DFT results

Within r2SCAN+rVV10, ZrO₂:Y,Sc (antipolar Pbca, Y = 6.25% of cations, Sc = 6.25% of cations, compensating V_O = 3.12% of O sites) (fully relaxed, single Zr₂₈Y₂Sc₂O₆₂ SQS) (remark: not checked against measurements) is found to have a shortest lattice parameter of the pseudocubic cell of 5.072 angstrom, a middle pseudocubic lattice parameter of 5.111 angstrom and a largest of the three pseudocubic cell lengths of 5.242 angstrom. Within r2SCAN+rVV10, antipolar orthorhombic (Pbca) ZrO2 with Al on 6.25% of the cation sites and compensating vacancies on 1.56% of the O sites (clamped to the polar phase's (001) plane at -1% biaxial strain, in its own lowest orientation, one quasi-random Zr30Al2O63 cell) (remark: not checked against measurements) is found to have a shortest lattice parameter of the pseudocubic cell of 4.993 angstrom, a middle pseudocubic lattice parameter of 5.095 angstrom and a largest of the three pseudocubic cell lengths of 5.204 angstrom. P42/nmc-phase HfO₂ with 3.12% Sn cation substitution and uncompensated vacancies on 3.12% of the O sites (fully relaxed, single Hf₃₁SnO₆₂ SQS) was studied in LDA (remark: not checked against measurements), where its shortest lattice parameter of the pseudocubic cell equals 5.008 angstrom, its middle pseudocubic lattice parameter equals 5.010 angstrom and its largest of the three pseudocubic cell lengths equals 5.106 angstrom. Within LDA, ZrO₂ with the monoclinic P21/c structure and 6.25% cationic substitution by Ti (in-plane lattice fixed to the polar phase's (001) plane at -1% biaxial strain, most stable orientation of this phase, one Zr₃₀Ti₂O₆₄ special quasirandom structure) (remark: not checked against measurements) is found to have a shortest lattice parameter of the pseudocubic cell of 4.945 angstrom, a middle pseudocubic lattice parameter of 5.149 angstrom and a largest of the three pseudocubic cell lengths of 5.258 angstrom. tetragonal (P42/nmc) HfO2 with Be on 3.12% of the cation sites and compensating vacancies on 1.56% of the O sites (clamped to the polar phase's (111) plane at 0% biaxial strain, in its own lowest orientation, one quasi-random Hf31BeO63 cell) was studied in r²SCAN (remark: not checked against measurements; the tetragonal cell is distorted, and is tetragonal only on average; the atoms moved further after the cell was relaxed, which leaves some stress), where its shortest lattice parameter of the pseudocubic cell equals 5.058 angstrom, its middle pseudocubic lattice parameter equals 5.076 angstrom and its largest of the three pseudocubic cell lengths equals 5.183 angstrom. Within GGA-PBEsol, monoclinic (P21/c) HfO2 with Dy on 18.8% of the cation sites and compensating vacancies on 4.69% of the O sites (stress-free, one quasi-random Hf26Dy6O61 cell) (remark: not checked against measurements) is found to have a shortest lattice parameter of the pseudocubic cell of 5.175 angstrom, a middle pseudocubic lattice parameter of 5.201 angstrom and a largest of the three pseudocubic cell lengths of 5.314 angstrom. Within HSE, t-phase ZrO₂ (P42/nmc) with 18.8% Fe (cation-site basis) and 4.69% compensating O vacancies (O-site basis) (fully relaxed, single Zr₂₆Fe₆O₆₁ SQS) (remark: not checked against measurements; the tetragonal cell is distorted, and is tetragonal only on average) is found to have a shortest lattice parameter of the pseudocubic cell of 5.054 angstrom, a middle pseudocubic lattice parameter of 5.074 angstrom and a largest of the three pseudocubic cell lengths of 5.142 angstrom. aluminum and niobium co-doped ZrO₂, monoclinic P21/c polymorph, 12.5% and 12.5% of cation sites respectively (fully relaxed, single Zr₂₄Al₄Nb₄O₆₄ SQS) was studied in HSE (remark: not checked against measurements), where its shortest lattice parameter of the pseudocubic cell equals 5.076 angstrom, its middle pseudocubic lattice parameter equals 5.086 angstrom and its largest of the three pseudocubic cell lengths equals 5.319 angstrom.